Computed values

formula, space group, method, result
hexagonal AlGaIn₂O₆, "P-6m2, hexagonal", PBE, orientationally averaged effective hole mass (harmonic average) 1.800 m_0
Al4Te2SeS, Cm, PBE+D3(BJ), orientationally averaged effective hole mass (harmonic average) 0.391 m_0; G_H 15.50 GPa; Young's modulus (Voigt–Reuss–Hill average) 39.22 GPa; isotropic Poisson ratio (VRH) 0.266